{"formula": "CsKSb2SSe3", "sg": "P1", "case": "biaxially strained by -0.75% in the (001) plane", "xc": "r²SCAN", "lattice parameter along the a axis [Å]": 6.875, "b-axis lattice constant [Å]": 6.916, "c-axis length [Å]": 7.148, "crystallographic density Dx [g/cm^3]": 3.890, "average distance from each atom to its closest neighbor [Å]": 2.748, "minimum first-shell coordination distance d_min of Cs [Å]": 3.501}
{"formula": "ZrPdSn", "sg": "P63mc", "xc": "r²SCAN", "lattice parameter along the a axis [Å]": 4.500, "c-axis length [Å]": 6.939, "crystallographic density Dx [g/cm^3]": 8.635, "average distance from each atom to its closest neighbor [Å]": 2.739, "experimental value": "ZrPdSn (AgAsMg type, F-43m): density = 8.32 g/cm³ (powder, X-ray density)"}
{"formula": "carobbiite (KF)", "xc": "HSE06", "lattice parameter along the a axis [Å]": 5.377, "crystallographic density Dx [g/cm^3]": 2.482, "average distance from each atom to its closest neighbor [Å]": 2.689, "minimum first-shell coordination distance d_min of F [Å]": 2.689, "longest F–X distance (X = first-shell neighbor) [Å]": 2.689, "experimental value": "a = 5.33 Å (sodium chloride structure, 298 K), density = 2.48 g/cm³ (NaCl type, 293 K)"}
{"formula": "δ-NiIn", "sg": "Pm-3m", "xc": "r²SCAN", "lattice parameter along the a axis [Å]": 3.117, "crystallographic density Dx [g/cm^3]": 9.513, "average distance from each atom to its closest neighbor [Å]": 2.699, "mean separation ⟨d⟩ between nickel and its 8 closest neighbors [Å]": 2.699, "experimental value": "a = 3.093 Å (CsCl type)"}
{"formula": "HfZrAu2Al2", "sg": "Amm2", "xc": "r²SCAN", "remark": "doubtful: the cells may differ in a second way, such as a distortion that only some of them made, so their differences needn't come from the stated change", "lattice parameter along the a axis [Å]": 3.405, "b-axis lattice constant [Å]": 4.336, "c-axis length [Å]": 7.505, "average distance from each atom to its closest neighbor [Å]": 2.663}
{"formula": "Ba2LuAsO6", "sg": "Fm-3m", "xc": "r²SCAN", "lattice parameter along the a axis [Å]": 8.133, "crystallographic density Dx [g/cm^3]": 7.660, "average distance from each atom to its closest neighbor [Å]": 2.102, "mean separation ⟨d⟩ between barium and its 12 closest neighbors [Å]": 2.881}
{"formula": "LiAg3I4", "sg": "I-42m", "case": "biaxially strained by +1% in the (001) plane", "xc": "r²SCAN", "lattice parameter along the a axis [Å]": 6.601, "c-axis length [Å]": 12.84, "crystallographic density Dx [g/cm^3]": 4.974, "average distance from each atom to its closest neighbor [Å]": 2.804, "minimum first-shell coordination distance d_min of I [Å]": 2.776, "longest I–X distance (X = first-shell neighbor) [Å]": 2.854}
{"formula": "BeCd4S5", "sg": "I-4", "case": "under 2 GPa pressure", "xc": "r²SCAN", "lattice parameter along the a axis [Å]": 8.833, "c-axis length [Å]": 5.643, "crystallographic density Dx [g/cm^3]": 4.669, "average distance from each atom to its closest neighbor [Å]": 2.311}
{"formula": "AgMnO2", "sg": "C2/m", "xc": "r²SCAN", "remark": "not the ground state", "lattice parameter along the a axis [Å]": 5.573, "b-axis lattice constant [Å]": 2.896, "c-axis length [Å]": 6.344, "crystallographic density Dx [g/cm^3]": 6.452, "average distance from each atom to its closest neighbor [Å]": 1.971, "β angle of the conventional unit cell [°]": 101.7}
{"formula": "LiNb3O8", "sg": "Cm", "case": "under 2 GPa pressure", "xc": "r²SCAN", "lattice parameter along the a axis [Å]": 12.90, "b-axis lattice constant [Å]": 3.824, "c-axis length [Å]": 6.700, "crystallographic density Dx [g/cm^3]": 4.367, "average distance from each atom to its closest neighbor [Å]": 1.871, "minimum first-shell coordination distance d_min of Li [Å]": 1.856}
{"formula": "HfCuSi2", "sg": "P4/nmm", "case": "biaxially strained by -1.2% in the (001) plane", "xc": "r²SCAN", "lattice parameter along the a axis [Å]": 3.619, "c-axis length [Å]": 9.087, "crystallographic density Dx [g/cm^3]": 8.322, "average distance from each atom to its closest neighbor [Å]": 2.507, "minimum first-shell coordination distance d_min of Hf [Å]": 2.705, "longest Hf–X distance (X = first-shell neighbor) [Å]": 3.028, "experimental value": "unstrained HfCuSi2 (AsCuSiZr type, P4/nmm): a = 3.732, c = 8.99 Å (X-ray diffraction)"}
{"formula": "TaNb2N3", "sg": "Amm2", "xc": "PBEsol", "lattice parameter along the a axis [Å]": 2.862, "b-axis lattice constant [Å]": 2.931, "c-axis length [Å]": 15.23, "crystallographic density Dx [g/cm^3]": 10.62, "average distance from each atom to its closest neighbor [Å]": 2.209}
{"formula": "CsPbI3", "sg": "Cmcm", "xc": "r²SCAN", "lattice parameter along the a axis [Å]": 4.781, "b-axis lattice constant [Å]": 15.84, "c-axis length [Å]": 12.40, "crystallographic density Dx [g/cm^3]": 5.096, "average distance from each atom to its closest neighbor [Å]": 3.374}
{"formula": "Mg2CdTe3", "sg": "Cmc2_1", "xc": "r²SCAN", "lattice parameter along the a axis [Å]": 13.78, "b-axis lattice constant [Å]": 7.953, "c-axis length [Å]": 7.511, "crystallographic density Dx [g/cm^3]": 4.390, "average distance from each atom to its closest neighbor [Å]": 2.804, "mean separation ⟨d⟩ between tellurium and its 4 closest neighbors [Å]": 2.814}
{"formula": "chalcopyrite MgSiN2", "sg": "I-42d", "case": "+3% uniaxial strain along [110]", "xc": "r²SCAN", "lattice parameter along the a axis [Å]": 4.667, "c-axis length [Å]": 7.796, "crystallographic density Dx [g/cm^3]": 3.146, "average distance from each atom to its closest neighbor [Å]": 1.838, "minimum first-shell coordination distance d_min of Si [Å]": 1.750, "longest Si–X distance (X = first-shell neighbor) [Å]": 1.755, "experimental value": "unstrained MgSiN2 (Pna21): density = 3.12 g/cm³ (X-ray density, X-ray powder diffraction)"}
{"formula": "YbCo2Ge2", "sg": "I4/mmm", "xc": "r²SCAN", "lattice parameter along the a axis [Å]": 3.911, "c-axis length [Å]": 10.12, "crystallographic density Dx [g/cm^3]": 9.355, "average distance from each atom to its closest neighbor [Å]": 2.457, "mean separation ⟨d⟩ between ytterbium and its 16 closest neighbors [Å]": 3.129}
{"formula": "La3ZnIn2", "sg": "P4/mmm", "xc": "r²SCAN", "lattice parameter along the a axis [Å]": 3.834, "c-axis length [Å]": 12.02, "crystallographic density Dx [g/cm^3]": 6.687, "average distance from each atom to its closest neighbor [Å]": 3.340, "minimum first-shell coordination distance d_min of Zn [Å]": 3.246, "longest Zn–X distance (X = first-shell neighbor) [Å]": 3.246}
{"formula": "Cd2Si2PAs3", "sg": "C2", "xc": "HSE06", "lattice parameter along the a axis [Å]": 12.26, "b-axis lattice constant [Å]": 5.881, "c-axis length [Å]": 5.842, "crystallographic density Dx [g/cm^3]": 4.789, "average distance from each atom to its closest neighbor [Å]": 2.379, "β angle of the conventional unit cell [°]": 117.9}
{"formula": "RuCoNiAl3", "sg": "P4mm", "case": "biaxially strained by +2% in the (110) plane", "xc": "r²SCAN", "lattice parameter along the a axis [Å]": 2.941, "c-axis length [Å]": 8.680, "crystallographic density Dx [g/cm^3]": 6.629, "average distance from each atom to its closest neighbor [Å]": 2.493, "minimum first-shell coordination distance d_min of Ni [Å]": 2.489, "longest Ni–X distance (X = first-shell neighbor) [Å]": 2.941}
{"formula": "SrRhNiGa2", "sg": "I-4m2", "xc": "r²SCAN", "lattice parameter along the a axis [Å]": 4.157, "c-axis length [Å]": 10.79, "crystallographic density Dx [g/cm^3]": 6.923, "average distance from each atom to its closest neighbor [Å]": 2.592}
{"formula": "MgLa2SnO6", "sg": "R-3", "case": "ε_[0001] = +2.4%, uniaxial", "xc": "r²SCAN", "lattice parameter along the a axis [Å]": 5.681, "c-axis length [Å]": 14.04, "crystallographic density Dx [g/cm^3]": 6.562, "average distance from each atom to its closest neighbor [Å]": 2.123, "minimum first-shell coordination distance d_min of La [Å]": 2.376, "longest La–X distance (X = first-shell neighbor) [Å]": 2.376}
{"formula": "Sn7Ge9", "sg": "P3m1", "xc": "r²SCAN", "lattice parameter along the a axis [Å]": 4.279, "c-axis length [Å]": 28.35, "crystallographic density Dx [g/cm^3]": 5.485, "average distance from each atom to its closest neighbor [Å]": 2.588}
{"formula": "MgCd2S3", "sg": "P3m1", "case": "biaxially strained by +3.6% in the (0001) plane", "xc": "PBEsol", "lattice parameter along the a axis [Å]": 4.233, "c-axis length [Å]": 9.661, "crystallographic density Dx [g/cm^3]": 3.825, "average distance from each atom to its closest neighbor [Å]": 2.506, "minimum first-shell coordination distance d_min of Cd [Å]": 2.539, "longest Cd–X distance (X = first-shell neighbor) [Å]": 2.559}
{"formula": "Hf5Cd", "sg": "P4/mmm", "xc": "r²SCAN", "lattice parameter along the a axis [Å]": 3.160, "c-axis length [Å]": 13.22, "crystallographic density Dx [g/cm^3]": 12.63, "average distance from each atom to its closest neighbor [Å]": 3.120, "minimum first-shell coordination distance d_min of Hf [Å]": 3.110, "longest Hf–X distance (X = first-shell neighbor) [Å]": 3.185}
{"formula": "SiS2", "sg": "P2_1/c", "xc": "r2SCAN+D3(BJ)", "lattice parameter along the a axis [Å]": 6.193, "b-axis lattice constant [Å]": 7.799, "c-axis length [Å]": 5.840, "crystallographic density Dx [g/cm^3]": 2.237, "average distance from each atom to its closest neighbor [Å]": 2.128, "β angle of the conventional unit cell [°]": 104.0, "experimental value": "SiS2 (Ibam): density = 2020 kg/m³ (298 K)"}
{"formula": "In2Ga2Se3Te", "sg": "Cm", "case": "-1% biaxial strain in the (100) plane", "xc": "r2SCAN+D3(BJ)", "lattice parameter along the a axis [Å]": 16.88, "b-axis lattice constant [Å]": 3.937, "c-axis length [Å]": 6.833, "crystallographic density Dx [g/cm^3]": 5.418, "average distance from each atom to its closest neighbor [Å]": 2.531, "minimum first-shell coordination distance d_min of Ga [Å]": 2.453}
{"formula": "CsCu2RhCl6", "sg": "R-3", "case": "at 6 GPa", "xc": "HSE06", "lattice parameter along the a axis [Å]": 6.002, "c-axis length [Å]": 21.91, "crystallographic density Dx [g/cm^3]": 4.196, "average distance from each atom to its closest neighbor [Å]": 2.422, "average Cu-site bond length (6 nearest neighbors) [Å]": 2.495}
{"formula": "tetragonal YNbO4", "case": "ε_[001] = +0.75%, uniaxial", "xc": "r²SCAN", "lattice parameter along the a axis [Å]": 5.191, "c-axis length [Å]": 11.06, "crystallographic density Dx [g/cm^3]": 5.476, "average distance from each atom to its closest neighbor [Å]": 1.950, "minimum first-shell coordination distance d_min of O [Å]": 1.873, "longest O–X distance (X = first-shell neighbor) [Å]": 1.873, "experimental value": "unstrained YNbO4 (fergusonite, tetragonal, I41/a): density = 5.7 g/cm³ (natural mineral); unstrained YNbO4 (fergusonite-(Y), scheelite type, I41/a): a = 5.16, c = 10.89 Å"}
{"formula": "NbCo5", "sg": "Cmmm", "xc": "r²SCAN", "lattice parameter along the a axis [Å]": 3.558, "c-axis length [Å]": 3.577, "crystallographic density Dx [g/cm^3]": 9.172, "average distance from each atom to its closest neighbor [Å]": 2.458, "mean separation ⟨d⟩ between niobium and its 12 closest neighbors [Å]": 2.594}
{"formula": "Si2Ge3C", "sg": "Imm2", "case": "at 20 GPa", "xc": "r²SCAN", "lattice parameter along the a axis [Å]": 3.489, "b-axis lattice constant [Å]": 10.65, "c-axis length [Å]": 5.003, "crystallographic density Dx [g/cm^3]": 5.110, "average distance from each atom to its closest neighbor [Å]": 2.048, "minimum first-shell coordination distance d_min of C [Å]": 1.922}
{"formula": "Sb4Se2S", "sg": "R-3m", "case": "under 1.5 GPa pressure", "xc": "r2SCAN+D3(BJ)", "lattice parameter along the a axis [Å]": 4.060, "crystallographic density Dx [g/cm^3]": 6.037, "average distance from each atom to its closest neighbor [Å]": 2.819, "avg. 1NN shell distance (Sb site) [Å]": 2.838}
{"formula": "CdInAlSe3Te", "sg": "P1", "case": "ε_[100] = +2.4%, uniaxial", "xc": "r²SCAN", "lattice parameter along the a axis [Å]": 6.028, "b-axis lattice constant [Å]": 5.916, "c-axis length [Å]": 7.078, "crystallographic density Dx [g/cm^3]": 4.979, "average distance from each atom to its closest neighbor [Å]": 2.509, "minimum first-shell coordination distance d_min of Al [Å]": 2.407}